DFT results

one-shot HSE06 on r2SCAN+rVV10 orbitals and geometries gives a free-standing (100) film of 6 cation layers cut from monoclinic (P21/c) HfO2 (with 2 HF taken up on each face per 27 Å² cell) (remark: not checked against measurements; sensitive to the arrangement of H) a ΔIP vs. bare film (bulk VBM reference, mean of both surfaces) of 0.03 eV.

one-shot HSE06 on r2SCAN+rVV10 orbitals and geometries gives an unsupported (111) nanosheet comprising 5 cationic layers of orthorhombic Pca21-ZrO2 (polar axis along c, 1 O per surface replaced by 2 Cl each, per 46 Å² cell) (remark: not checked against measurements; it may have no barrier to the lower form; only metastable) a ΔIP vs. bare film (bulk VBM reference, mean of both surfaces) of 0.63 eV.

one-shot HSE06 on r2SCAN+rVV10 orbitals and geometries predicts that an unsupported (101) nanosheet comprising 8 cationic layers of orthorhombic Pca21-Hf0.5Zr0.5O2 (c is the polar axis, cation planes alternate between Hf and Zr, added ion pairs (H⁺ on the negative surface, OH⁻ on the positive), 3 per 1×2 cell of 74 Å²) (remark: not checked against measurements; sensitive to the arrangement of H) has a ΔIP vs. bare film (bulk VBM reference, mean of both surfaces) of -0.73 eV.